First-principles data

rutile tin dioxide (P42/mnm, no. 136), C(O), charge +3, spin 1/2, about C1 symmetry, nucleus: Sn with 4 O at 1.96 to 2.12 Å and 1 C at 2.18 Å, 2.18 Å from the atom with the most spin by PBEsol on HSE06 geometries (remark: this charge is never the stable one; a lower, rearranged state exists; the isotropic part lacks core polarization) -> a_iso(¹¹⁹Sn) -2809 MHz, ¹¹⁹Sn dipolar hyperfine coupling T (A∥ = a_iso + 2T) -70.6 MHz